DFT results

* NaSSeY (R3m): PBEsol calculated lowest direct bandgap 2.694 eV
* CdTe, +4.5% shear strain between [001] and [110]: PBEsol calculated lowest direct bandgap 0.527 eV; vs experiment: unstrained CdTe (sphalerite, F-43m): band gap = 1.5 eV (at Γ)
* ordered CdS0.75Se0.25 (Pmm2): HSE06 calculated lowest direct bandgap 1.752 eV
* BaCaS4Sr2 (Cmmm), -3% biaxial strain in the (001) plane: HSE06 calculated lowest direct bandgap 3.096 eV, directionally averaged hole effective mass (harmonic mean) 0.537 m0, E_strain 17.15 meV/atom, average in-plane stress (tensile positive) -3.416 GPa